Calculated properties

crystal & space group & system & functional & remark & result \\
\hline
PdAu5 & P2/m & - & mBEEF & - & density of electronic states g(E) within roughly 0.4 eV on either side of the Fermi level 0.293 states/eV per atom \\
tetragonal Al1 Ge4 Hf2 & P$\bar{4}$m2, tetragonal & Zn$_{Al}$ defect, doped with 12.5% zinc & r2SCAN & - & density of electronic states g(E) within roughly 0.4 eV on either side of the Fermi level 0.264 states/eV per atom \\
monoclinic Al3 La2 Zn2 & P2$_{1}$/m, monoclinic & neutral V$_{Al}$ defect (9-fold site), supercell of 28 atoms & r2SCAN+SOC & - & density of electronic states g(E) within roughly 0.4 eV on either side of the Fermi level 0.550 states/eV per atom \\
tetragonal Cu2 Si1 Te4 & P$\bar{4}$2m, tetragonal & - & HSE12 & - & density of electronic states g(E) within roughly 0.4 eV on either side of the Fermi level 0.533 states/eV per atom \\
hexagonal Pt2 Si2 Sn1 & P6$_{3}$/mmc, hexagonal & As$_{Sn}$ defect, 1 of 8 replaced & PBEsol & - & density of electronic states g(E) within roughly 0.4 eV on either side of the Fermi level 0.327 states/eV per atom \\
W2MnB2 & P4/mbm & neutral B interstitial, 30-atom cell & HSE06 & not the ground state & density of electronic states g(E) within roughly 0.4 eV on either side of the Fermi level 0.259 states/eV per atom; spin polarization near the Fermi level 9.63 %; net spin magnetisation per cell 17.61 Bohr magnetons; maximum local spin moment 3.265 Bohr magnetons \\
tetragonal Ge1 Nb1 Si3 W1 & P4mm, tetragonal & neutral V$_{Ge}$ defect, supercell of 24 atoms & r2SCAN & - & density of electronic states g(E) within roughly 0.4 eV on either side of the Fermi level 0.406 states/eV per atom \\
orthorhombic MnAl6 & - & Bi substituting for Al (site 2 of 3), 1 in 24 & HSE06 & - & density of electronic states g(E) within roughly 0.4 eV on either side of the Fermi level 0.230 states/eV per atom \\
cubic Ag (elemental silver) & Fm$\bar{3}$m, cubic & Pt$_{Ag}$ defect, 1 of 27 replaced & PBEsol & doubtful & density of electronic states g(E) within roughly 0.4 eV on either side of the Fermi level 0.335 states/eV per atom \\
tetragonal ordered ScAs$_{0.25}$P$_{0.25}$Sb$_{0.5}$ & P4/mmm, tetragonal & - & HSE06 & - & density of electronic states g(E) within roughly 0.4 eV on either side of the Fermi level 0.101 states/eV per atom; E$_{mix}$ (ref. Sc$_{2}$AsSb and Sc$_{2}$PSb, both P4/mmm) 2.063 meV/atom \\
rhombohedral Rh3 Ta1 & R$\bar{3}$m, rhombohedral & - & r2SCAN & - & density of electronic states g(E) within roughly 0.4 eV on either side of the Fermi level 0.622 states/eV per atom \\
rhombohedral C2 V3 & R$\bar{3}$c, rhombohedral & neutral H$_{i}$ defect, supercell of 40 atoms & PBEsol & - & density of electronic states g(E) within roughly 0.4 eV on either side of the Fermi level 0.560 states/eV per atom \\
FeRh2Co & I-4m2 & neutral Rh vacancy (site 2 of 2), 32-atom cell & PBEsol & - & density of electronic states g(E) within roughly 0.4 eV on either side of the Fermi level 1.412 states/eV per atom; spin polarization near the Fermi level -2.41 %; net spin magnetisation per cell 34.61 Bohr magnetons; maximum local spin moment 2.632 Bohr magnetons \\
orthorhombic Ge3 Mo1 Ni2 & Pmc2$_{1}$, orthorhombic & Al$_{Ge}$ defect (next to 4 Mo and 2 Ni), 1 of 12 replaced & r2SCAN & - & density of electronic states g(E) within roughly 0.4 eV on either side of the Fermi level 0.311 states/eV per atom \\
orthorhombic Si1 Ti5 & Cmmm, orthorhombic & - & MS-PBEl & - & density of electronic states g(E) within roughly 0.4 eV on either side of the Fermi level 1.203 states/eV per atom \\
trigonal Mg2 Tl1 & P31m, trigonal & - & HSE06 & - & density of electronic states g(E) within roughly 0.4 eV on either side of the Fermi level 0.304 states/eV per atom \\